{"compound": "α-Ga2O3", "space_group": "R-3c", "system": "interstitial Mg, charge +2", "method": "r²SCAN", "distance between Mg and its 6 nearest O neighbours [Å]": 2.00, "k_stretch(Mg–O) for the 6 nearest O atoms [eV/Å²]": 4.4, "distance between Mg and its 2 nearest Ga neighbours [Å]": 2.36, "k_stretch(Mg–Ga) for the 2 nearest Ga atoms [eV/Å²]": 9.0}